compound	symmetry	case	theory	remark	result
Hf₂Al	I4/mcm	-	r2SCAN meta-GGA	-	volume 20.2 Å^3/atom
K3Ta2PbO9	P-3m1	neutral Ta interstitial, 30-atom cell, from the pure elements	PET-OMAD-S (machine-learned potential)	-	E_form -5.13 eV
Ti5In4Al	P4/mmm	(101) surface, 11.6 Å film	DFT (PBEsol)	-	calculated band gap 0.00 eV
Co₂Se₃	-	(0001) thin film, ~10 Å thick	r2SCAN meta-GGA	doubtful: the cells may differ in a second way, such as a distortion that only some of them made, so their differences needn't come from the stated change	work function Φ 4.79 eV